Calculated properties

compound; method; remark; result
amorphous Al2O3/W3Cd interface; r2SCAN; a learned potential made the glass; "work function of the separated electrode 4.08 eV; ideal work of separation with unrelaxed surfaces 1.25 J/m^2"
amorphous ZrO2/In3Zr interface; r2SCAN; a learned potential made the glass; "work function of the separated electrode 3.77 eV; ideal work of separation with unrelaxed surfaces 1.22 J/m^2"
amorphous ZrO2/Ba3Ti interface; r2SCAN; a learned potential made the glass; work function of the separated electrode 2.43 eV
HfSr on amorphous HfO2; r2SCAN; a learned potential made the glass; "work function of the separated electrode 2.63 eV; ideal work of separation with unrelaxed surfaces 2.55 J/m^2"
GaIn on amorphous Al2O3; r2SCAN; a learned potential made the glass; "work function of the separated electrode 4.02 eV; ideal work of separation with unrelaxed surfaces 0.545 J/m^2"
GaNi on amorphous ZrO2; r2SCAN; a learned potential made the glass; "work function of the separated electrode 4.37 eV; ideal work of separation with unrelaxed surfaces 0.976 J/m^2"
amorphous Al2O3/CoPb interface; r2SCAN; a learned potential made the glass; "work function of the separated electrode 3.93 eV; ideal work of separation with unrelaxed surfaces 0.182 J/m^2"
amorphous HfO2/Pb3Ir interface; r2SCAN; a learned potential made the glass; "work function of the separated electrode 3.84 eV; ideal work of separation with unrelaxed surfaces 0.272 J/m^2"
amorphous HfO2/Mo3Cr interface; r2SCAN; a learned potential made the glass; "work function of the separated electrode 4.04 eV; ideal work of separation with unrelaxed surfaces 2.72 J/m^2"
amorphous Al2O3/Ca interface; r2SCAN; a learned potential made the glass; work function of the separated electrode 2.81 eV
amorphous HfSiO4/LuRu interface; r2SCAN; a learned potential made the glass; "work function of the separated electrode 2.86 eV; ideal work of separation with unrelaxed surfaces 2.18 J/m^2"
LaTa on amorphous Al2O3; r2SCAN; a learned potential made the glass; "work function of the separated electrode 2.72 eV; ideal work of separation with unrelaxed surfaces 2.72 J/m^2"
amorphous Al2O3/Al3Co interface; r2SCAN; a learned potential made the glass; "work function of the separated electrode 4.18 eV; ideal work of separation with unrelaxed surfaces 1.34 J/m^2"
CaPt on amorphous ZrO2; r2SCAN; a learned potential made the glass; "work function of the separated electrode 2.66 eV; ideal work of separation with unrelaxed surfaces 2.25 J/m^2"
amorphous HfO2/Hf3Zn interface; r2SCAN; a learned potential made the glass; "work function of the separated electrode 3.54 eV; ideal work of separation with unrelaxed surfaces 3.54 J/m^2"
amorphous ZrO2/BaTa interface; r2SCAN; a learned potential made the glass; "work function of the separated electrode 2.41 eV; ideal work of separation with unrelaxed surfaces 2.75 J/m^2"
ReW on amorphous HfO2; r2SCAN; a learned potential made the glass; "work function of the separated electrode 4.39 eV; ideal work of separation with unrelaxed surfaces 3.17 J/m^2"
amorphous Al2O3/TlSi interface; r2SCAN; a learned potential made the glass; "work function of the separated electrode 3.72 eV; ideal work of separation with unrelaxed surfaces 0.702 J/m^2"
amorphous ZrO2/Nb3Zr interface; r2SCAN; a learned potential made the glass; "work function of the separated electrode 3.65 eV; ideal work of separation with unrelaxed surfaces 3.56 J/m^2"
amorphous HfO2/W3Nb interface; r2SCAN; a learned potential made the glass; "work function of the separated electrode 3.90 eV; ideal work of separation with unrelaxed surfaces 2.97 J/m^2"
amorphous ZrO2/PdPt interface; r2SCAN; a learned potential made the glass; "work function of the separated electrode 4.97 eV; ideal work of separation with unrelaxed surfaces 1.31 J/m^2"
amorphous HfSiO4/Sb3Ta interface; r2SCAN; a learned potential made the glass; "work function of the separated electrode 4.41 eV; ideal work of separation with unrelaxed surfaces 0.171 J/m^2"
amorphous Al2O3/NiRh interface; r2SCAN; a learned potential made the glass; "work function of the separated electrode 4.54 eV; ideal work of separation with unrelaxed surfaces 1.44 J/m^2"
amorphous ZrO2/Bi3Pt interface; r2SCAN; a learned potential made the glass; "work function of the separated electrode 4.00 eV; ideal work of separation with unrelaxed surfaces 0.163 J/m^2"
AgMn on amorphous HfO2; r2SCAN; a learned potential made the glass; "work function of the separated electrode 3.99 eV; ideal work of separation with unrelaxed surfaces 0.584 J/m^2"
LuPb on amorphous Al2O3; r2SCAN; a learned potential made the glass; "work function of the separated electrode 3.31 eV; ideal work of separation with unrelaxed surfaces 1.90 J/m^2"
Zr3Rh on amorphous Al2O3; r2SCAN; a learned potential made the glass; "work function of the separated electrode 3.37 eV; ideal work of separation with unrelaxed surfaces 3.35 J/m^2"
amorphous Al2O3/Cd3Ti interface; r2SCAN; a learned potential made the glass; "work function of the separated electrode 3.76 eV; ideal work of separation with unrelaxed surfaces 1.03 J/m^2"
amorphous ZrO2/MoRh interface; r2SCAN; a learned potential made the glass; "work function of the separated electrode 4.29 eV; ideal work of separation with unrelaxed surfaces 2.64 J/m^2"
amorphous Al2O3/BeY interface; r2SCAN; a learned potential made the glass; "work function of the separated electrode 2.99 eV; ideal work of separation with unrelaxed surfaces 3.37 J/m^2"
amorphous HfO2/Ni3Ti interface; r2SCAN; a learned potential made the glass; "work function of the separated electrode 3.95 eV; ideal work of separation with unrelaxed surfaces 2.78 J/m^2"
amorphous Al2O3/Sc3Ca interface; r2SCAN; a learned potential made the glass; "work function of the separated electrode 2.90 eV; ideal work of separation with unrelaxed surfaces 3.71 J/m^2"